Calculated properties

When Cu5Na8O10 (Cm, #8) is calculated with r2SCAN, the effective mass of holes in the b direction is 6.5 m_0. When Cu2RbSc3Te6 (C2/m, #12) is calculated with r²SCAN+rVV10, the effective mass of holes in the b direction is 0.13 m_0, the effective hole mass 2° away from the [10−1] direction is 0.40 m_0 and the hole effective mass at 25° from the normal to the ab plane is 1.3 m_0. When As2Ba2CdF2Zn (P-4m2, #115) is calculated with r2SCAN, the hole effective mass in the ab plane is 0.36 m_0. When TeOF2 (Pca21) is calculated with r²SCAN+rVV10, the hole effective mass along the c axis is 1.9 m_0 and the m_h* along a is 5.0 m_0. We ran r2SCAN on NpO6Pa (I4/mmm, #139) and found that its hole effective mass in the ab plane is 1.7 m_0 and its hole effective mass along the c axis is 0.43 m_0. When Li3CeU2Se6 (C2/m) is calculated with r2SCAN, the effective mass of holes in the b direction is 0.78 m_0 and the m_h* along a is 0.78 m_0. When AuCl8Fe2Tl (P-1, #2) is calculated with r²SCAN+U+rVV10, the hole effective mass m_h* at 3° from the b* axis is 5.6 m_0, the hole band mass in a direction inclined at 23° to [100] is 14 m_0 and the effective hole mass 13° away from the [10−1] direction is 21 m_0. We ran r2SCAN on FrO4PtRb2 (Immm, #71) and found that its effective mass of holes in the b direction is 9.9 m_0 and its m_h* along a is 42 m_0. We ran r2SCAN on CdCu4S8Sn2Zn (P-42m, #111) and found that its hole effective mass in the ab plane is 0.79 m_0 and its hole effective mass along the c axis is 0.95 m_0. We ran r2SCAN on Ac2NpO8Rb (P2/m, #10) and found that its m* of holes at 18° from the normal to (100) is 1.9 m_0 and its effective hole mass along a direction tilted 18° from the c axis is 7.2 m_0. We ran r2SCAN on InO4ScZn (Imma, #74) and found that its effective mass of holes in the b direction is 2.4 m_0, its m_h* along a is 5.0 m_0 and its hole effective mass along the c axis is 5.2 m_0. We ran r2SCAN on AmO6SbSr2 (P21/c, #14) and found that its effective mass of holes in the b direction is 3.3 m_0, its effective hole mass along a direction tilted 6° from the c axis is 3.9 m_0 and its m* of holes at 6° from the normal to (100) is 8.7 m_0. We ran r²SCAN+U on SrNi2(PO4)2 (P-1) and found that its effective hole mass along a direction tilted 27° from the c axis is 13 m_0 and its hole band mass in a direction inclined at 25° to [100] is 41 m_0. When Br3Eu2I (P63mc, #186) is calculated with r²SCAN+rVV10, the hole effective mass in the ab plane is 17 m_0. When CuRhSe2 (P21/m, #11) is calculated with r2SCAN, the hole band mass in a direction inclined at 8° to [100] is 1.3 m_0, the hole effective mass at 8° from the normal to the ab plane is 1.9 m_0 and the effective mass of holes in the b direction is 2.3 m_0. We ran r²SCAN+rVV10 on As4CdIn4Se (R3m, #160) and found that its hole effective mass in the ab plane is 0.42 m_0 and its hole effective mass along the c axis is 7.7 m_0.